DFT results

Compound & Theory & Remark & μ_spin, net, at charge -1 [μ_B] \\
\hline
Al substitutional at the S site of freestanding single-layer 2H-WS2 & DFT-HSE06 & the spin is unsure; such sites, shapes and spins missed their lab check & 2 \\